AgNiSr2As4 (Amm2, No. 38) by DFT-r2SCAN → formation energy -0.69 eV per atom
TiVGa2 (P4/mmm) by DFT-r2SCAN → formation energy -0.41 eV per atom
OsFr4O6 (R-3c, No. 167) by DFT-r2SCAN → formation energy -1.47 eV per atom
LiFr2AsO4 (Cmc2_1, No. 36) by DFT-r2SCAN → formation energy -1.89 eV per atom
Pt2V3Ti3 (Pmm2, No. 25) by DFT-r2SCAN → formation energy -0.60 eV per atom
η-carbide Fe2W4C by DFT-r2SCAN → formation energy 0.06 eV per atom
Hf4PSe5 (C2/m, No. 12) by DFT-r2SCAN → formation energy -1.47 eV per atom
Cu2La2O5 (Ima2, No. 46) by DFT-r2SCAN → formation energy -2.33 eV per atom
Co9Mn2Sc (R-3m, No. 166) by DFT-r2SCAN → formation energy -0.10 eV per atom
ScHo2K3O6 (C2/m, No. 12) by DFT-r2SCAN → formation energy -3.04 eV per atom
Ca2NiN2 (C2/m) by DFT-r2SCAN → formation energy -0.73 eV per atom
CaNi2RuO6 (R3) by r²SCAN+U → formation energy -1.57 eV per atom